{"formula": "monoclinic hafnium oxide", "case": "F_O-H_i complex, on the O site with 3 Hf neighbours at a mean 2.08 Å, net spin 1 μB at charge +1 and 0 μB at charge 0, in a metastable form at charge +1", "xc": "HSE06", "remark": "one charge is never the lowest (negative U); one vibration describes it poorly; such barriers missed their lab check, and real ones can be far lower", "classical barrier to electron trapping by the defect in charge state +1, from configuration-coordinate curves [eV]": 0.24, "Marcus barrier for electron capture in charge state +1 [eV]": 0.30}